DFT results

Task: estimate the transition-state theory on optB88-vdW//r2SCAN+rVV10 (no better than guessing on published processes) result for the initial uptake of Si3H8 with no inhibitor on Cl-terminated Si0.5Ge0.5(100)(2×1) (one Cl per dimer atom) vs. amorphous SiO2 with 4.1 OH/nm² (under 10 Pa of precursor) (remark: r2SCAN+rVV10 missed its lab check on sticking probabilities; first steps on ideal surfaces, not a film's selectivity; one patch of a glass that a learned potential made; the limits are for a further step that takes 1 s or no time; the slab has a lower form; this approach missed its lab check on selectivity; uptake on Cl-terminated SiGe may be too low).
Answer: lower limit of log10 of the uptake-rate selectivity for Cl-terminated SiGe over SiO2 at 400 °C -5.2, lower limit of log10 of the uptake-rate selectivity for Cl-terminated SiGe over SiO2 at 500 °C -4.5, lower limit of log10 of the uptake-rate selectivity for Cl-terminated SiGe over SiO2 at 600 °C -4.0, upper bound on the difference in log10 uptake rate at 400 °C (Cl-terminated SiGe minus SiO2) -1.9, upper bound on the difference in log10 uptake rate at 500 °C (Cl-terminated SiGe minus SiO2) -1.6 and upper bound on the difference in log10 uptake rate at 600 °C (Cl-terminated SiGe minus SiO2) -1.4

Task: estimate the r2SCAN+rVV10 result for (dimethylamino)dimethyl(octyl)silane adsorbed on a-HfO2 with an OH site density of 6.7 sites/nm² (in-plane cell area 2.39 nm²) (remark: includes a rearrangement of the surface; one patch of a glass that a learned potential made).
Answer: adsorption-induced change in cell dipole moment, positive with the positive end outward 0.29 e Å, ZPE correction to E_ads 0.01 eV and entropy change on adsorption (harmonic approximation, 250 °C, 1 bar) -236 J/(mol K)

Task: estimate the transition-state theory on rev-vdW-DF2//r2SCAN+rVV10 result for the reaction MoO2(acac)* + H2 → (MoO2(acac)·H2)* (with its H-H bond parted) on amorphous TiO2 with 4.1 OH per nm², carrying the product of O-H* + MoO2(acac)2 → O-MoO2(acac)* + Hacac (1.46 nm² cell, gas at 10 Pa) (remark: not checked against measurements; a structure isn't fully relaxed; one patch of a glass that a learned potential made; the precursor's own reaction is doubtful; with estimated vibrations).
Answer: log10 of the net turnover frequency in s⁻¹ at 150 °C, neglecting competing reactions -18.7, log10 of the net turnover frequency in s⁻¹ at 250 °C, neglecting competing reactions -14.6, log10 of the net turnover frequency in s⁻¹ at 350 °C, neglecting competing reactions -13.1 and log10 of the net turnover frequency in s⁻¹ at 450 °C, neglecting competing reactions -12.7

Q: What does transition-state theory on r2SCAN+rVV10 give for MoCl5 adsorbed on a full inhibitor layer of acetylacetone (enol) (bound by Hacac + OH* → C5H7O2* + H2O; 2.5 per nm²), less one molecule per cell, on disordered RuO2 layer on Ru(0001), with 3.8 OH per nm² (a model of ruthenium's native oxide) (1.57 nm² supercell, gas pressure 10 Pa) (remark: not checked against measurements; one patch of a glass that a learned potential made; with estimated vibrations)?
A: The log10(θ) at adsorption-desorption equilibrium for the intact molecule, 400 °C, reactions ignored is 0.0.